1. (110) chalcopyrite AgAlSe<sub>2</sub> surface, 8.4 Å film: HSE06@PBE VBM depth below vacuum 6.5 eV
2. (11-20) anti-CdCl2-type Cs<sub>2</sub>O surface in R-3m, 6.2 Å film: optB88-vdW VBM depth below vacuum 2.6 eV
3. CdZnSeTe in R3m, (11-20) surface, 4.3 Å film: HSE06@PBE VBM depth below vacuum 6.1 eV
4. In2AlP3 in I-4m2, (100) surface, 6.1 Å film: PW91 VBM depth below vacuum 5.2 eV